Calculated properties

gallium arsenide (GaAs), gallium vacancy adjacent to antisite arsenic on the gallium sublattice, charge 0, spin 1/2, about C1 symmetry, nucleus: As with 3 Ga at 2.42 to 2.45 Å, 3.66 Å from the atom with the most spin by PBEsol on HSE06 geometries (remark: probably depends on the cell's size; rough, as it's sensitive to the k-mesh) => arsenic-75 quadrupolar coupling constant C_Q -36.8 MHz